| compound | system | method | remark | Mo 3d5/2 core-level binding energy relative to EF (calibrated against one experimental peak) [eV] | ΔBE(Mo 3d5/2) vs. the substrate peak [eV] |
|---|---|---|---|---|---|
| Mo(110), with half a layer of O in threefold hollows (2×1) | surface Mo atom (bonded to 2 O and 10 Mo, and to Si of the adsorbate; 1.1 Å below the adsorbate-free surface's top heavy atom) beside intact adsorbed Si2H6, coverage 0.89 per nm² | RPBE ΔSCF on r2SCAN+rVV10 geometries | its lab check passed, but had no case like this; partly dissociated, with a bond stretched by over 18% | 228.19 | 0.30 |